DFT results

[r2SCAN+rVV10] hydroxylated anatase TiO2(001) with 4.7 terminal OH/nm², reaction O-H* + Sn(NMe2)4 → O-Sn(NMe2)3* + HNMe2 (first ligand exchange), surface cell area 1.28 nm² (remark: the saddle covers only a later part of the step): q_B(reacting Sn, TS) = 2.12 e, q_B(reacting N, TS) = -1.15 e
[r2SCAN+rVV10] fluorinated rutile SnO2(110), with 9.3 F per nm², ligand transfer F* + TiCl4 → Cl* + TiFCl3, which hands Cl to a top Sn atom (originally bonded to 5 O and 1 F), 1.29 nm² cell (remark: sensitive to the slab's thickness): Bader atomic charge of the reacting tin atom in the transition-state structure = 2.61 e, Bader atomic charge of the reacting fluorine atom in the transition-state structure = -0.75 e, Bader atomic charge of the reacting titanium atom in the transition-state structure = 2.10 e, Bader atomic charge of the reacting chlorine atom in the transition-state structure = -0.57 e